Computed values

Crystal; Symmetry; Theory; Remark; Energy of formation [eV/atom]
ordered Sn0.25Ge0.75; No. 156; LAK; doubtful: it includes the strain energy of another functional's geometry; 0.14